First-principles data

1. Fe3CoPtNi3 (Fmmm), Cu substituting for Ni (site 1 of 3), 16.7% Cu: MS1 (remark: doubtful) net spin magnetic moment per cell 25.2 μ_B